First-principles data

Hg$_{7}$S$_{4}$Se$_{3}$ in #160 was studied in DFT (LDA), where its average volume per atom equals 26 A^3/atom.
Within r²SCAN+SOC, Au$_{2}$InScSe$_{3}$S in #1 is found to have a calculated minimum direct energy gap of 1.404 eV.
Mo$_{6}$CuAg in #200 was studied in PET-OMat-S (machine-learned potential), where its G$_{H}$ equals 37.91 GPa, its Young's modulus (Voigt–Reuss–Hill average) equals 106.9 GPa, its elastic constant C$_{11}$ equals 305.2 GPa, its elastic constant C$_{12}$ equals 143.7 GPa, its elastic constant C$_{44}$ equals 21.60 GPa and its Poisson's ratio from the Hill-averaged bulk and shear moduli equals 0.410.
Sc$_{3}$Cu$_{2}$Zn in #123 (uniaxial strain ε = +1% along [110]) was studied in DFT (r2SCAN), where its softest optical mode frequency at q = 0 (negative if unstable) equals 101.8 cm^-1.
Within hybrid DFT (HSE06), Sn$_{2}$GeSi in #160 (-1.5% equibiaxial strain in (0001)) is found to have a calculated E$_{gap}$ of 0.6 eV.
Ag2GeSe2Te in Imm2 was studied in DFT (r2SCAN), where its volumetric mass density equals 5.746 g/cc, its mean nearest-neighbour (NN) spacing equals 2.498 angstrom, its a-axis lattice constant equals 4.231 angstrom, its lattice constant b equals 12.47 angstrom, its lattice parameter c equals 6.285 angstrom and its average of the 4 shortest interatomic distances from the Ag site equals 2.676 angstrom.
Within DFT-PBEsol, In$_{3}$Ga$_{3}$Sb$_{2}$P$_{4}$ in #8 (-1.6% equibiaxial strain in (001)) is found to have an E(ε) − E(0) of 4.651 meV/atom and a direction-averaged in-plane stress σ$_{ip}$ (positive for tension) of -1.887 GPa.
MgZnGa in #194 was studied in DFT-PBEsol (remark: without LO-TO splitting), where its highest phonon wavenumber at q = 0 (without LO–TO splitting) equals 265 cm^-1.